DFT results

DFT-PBE predicts that Ag6SiCrO8 (space group R3) (remark: doubtful) has a hole mass (harmonic mean over directions) of 5.334 m_e.
rev-vdW-DF2 gives GaAl₅P₃As₃ (space group P3m1) a hole mass (harmonic mean over directions) of 0.261 m_e.
SCAN gives SnGe4SeTe4 (space group Cm) (-2% biaxial strain in the (100) plane) (remark: doubtful: the gap is so narrow that the bands may be inverted) a hole mass (harmonic mean over directions) of 0.155 m_e.
DFT-PBEsol predicts that InBN₂ (space group P3m1) has a hole mass (harmonic mean over directions) of 0.375 m_e.
DFT (LDA) predicts that CdSc₂S₄ (space group Fd3̄m) has a hole mass (harmonic mean over directions) of 0.382 m_e.
WC gives wurtzite magnesium oxide (space group P6₃mc) a hole mass (harmonic mean over directions) of 0.965 m_e.
DFT-PBEsol predicts that LiBiTiSnO6 (space group R3) (+2.25% uniaxial strain along [11-20]) (remark: doubtful) has a hole mass (harmonic mean over directions) of 2.668 m_e.
DFT-r2SCAN predicts that TiSiC2 (space group P63mc) (on the lattice of HfSiC2) has a hole mass (harmonic mean over directions) of 1.161 m_e.
DFT-PBEsol gives ScInGa₂O₆ (space group R3) (R3 order with 50% unlike pairs) (remark: doubtful) a hole mass (harmonic mean over directions) of 2.511 m_e.
GFN1-xTB (tight binding) predicts that rock-salt AgBr (space group Fm-3m) (+1% biaxial strain in the (111) plane, other dimensions held) (remark: doubtful) has a hole mass (harmonic mean over directions) of 0.718 m_e. As measured, unstrained AgBr (Fm-3m) has a hole mass of 1.1 m_e (polaron mass, cyclotron resonance).
DFT-r2SCAN predicts that anhydrite (calcium sulfate) (space group Cmcm) (-2.4% biaxial strain in the (001) plane, other dimensions held) has a hole mass (harmonic mean over directions) of 3.101 m_e, an energy relative to the unstrained cell of 10.42 meV/atom and a mean in-plane stress, positive in tension of -5.300 GPa.
DFT (LDA) gives YSc₂Ga₂N₅ (space group Imm2) (+0.8% uniaxial strain along [001]) a hole mass (harmonic mean over directions) of 0.443 m_e, an energy relative to the unstrained cell of 0.660 meV/atom and a uniaxial stress, positive in tension of 2.386 GPa.
GFN1-xTB (tight binding) gives AgCuCl₂ (space group R3̄m) (remark: doubtful) a hole mass (harmonic mean over directions) of 3.241 m_e.
GLLB-SC predicts that BaCaOSe (space group P4/mmm) (at 4.5 GPa) (remark: doubtful) has a hole mass (harmonic mean over directions) of 1.160 m_e.
DFT-PBE gives LiHTaNbO₆ (space group R3) a hole mass (harmonic mean over directions) of 1.661 m_e.
DFT-PBEsol gives Cu₂GaAlO₄ (space group P3̄m1) (remark: doubtful) a hole mass (harmonic mean over directions) of 3.944 m_e.
DFT (LDA) predicts that BN (space group P-6m2) (remark: doubtful) has a hole mass (harmonic mean over directions) of 0.896 m_e.
PBE+D3(BJ) predicts that WMo₃S₃Se₅ (space group P3m1) (-3.6% biaxial strain in the (0001) plane) has a hole mass (harmonic mean over directions) of 1.715 m_e, an energy relative to the unstrained cell of 41.19 meV/atom and a mean in-plane stress, positive in tension of -10.18 GPa.
DFT-PBEsol gives beta-tridymite silica (space group P6₃/mmc) (+1.2% uniaxial strain along [11-20]) (remark: doubtful) a hole mass (harmonic mean over directions) of 1.628 m_e.
rev-vdW-DF2 predicts that a 2D slab of CdPbO₂ (-2% biaxial strain in its plane) has a hole mass (harmonic mean over directions) of 0.669 m_e, an energy relative to the unstrained cell of 7.435 meV/atom and a mean in-plane stress, positive in tension of -1.202 N/m.
DFT (LDA) gives copper diphosphide (space group P2₁/c) (remark: doubtful) a hole mass (harmonic mean over directions) of 0.358 m_e.
mBJ predicts that CuInW2O8 (space group P2) (remark: doubtful) has a hole mass (harmonic mean over directions) of 2.775 m_e.
DFT-PBEsol gives yttrium orthoaluminate (space group R32) (+1.2% uniaxial strain along [1-100]) (remark: doubtful) a hole mass (harmonic mean over directions) of 1.681 m_e.
r2SCAN+D3(BJ) gives LiAsF₄ (space group C2/m) (remark: doubtful) a hole mass (harmonic mean over directions) of 3.622 m_e.